Calculations on BAlN2 (P-4m2) with GW (G₀W₀@PBE) yield a calculated electronic band gap of 4.52 eV.